At the r2SCAN+rVV10 level, a single Mo adatom on two layers of pseudomorphic Re on Ru(0001) (remark: the added element's arrangement is assumed) shows a nearest-neighbour distance to Re at the preferred adsorption site of 2.42 Å, an adatom height at the lowest-energy site, relative to the outermost atom of the clean surface of 1.91 Å, an atoms-in-molecules (AIM) charge at the lowest-energy site of 0.28 e, a magnitude of the Hirshfeld atomic spin population N↑ − N↓ of the adatom at the minimum-energy site of 0.00 μB and a hcp−fcc hollow-site energy difference of -0.308 eV. At the r2SCAN+rVV10 level, Re(0001) with a single Re adatom shows a nearest-neighbour distance to Re at the preferred adsorption site of 2.39 Å, an adatom height at the lowest-energy site, relative to the outermost atom of the clean surface of 1.84 Å, an atoms-in-molecules (AIM) charge at the lowest-energy site of -0.18 e, a magnitude of the Hirshfeld atomic spin population N↑ − N↓ of the adatom at the minimum-energy site of 0.00 μB and a hcp−fcc hollow-site energy difference of -0.375 eV.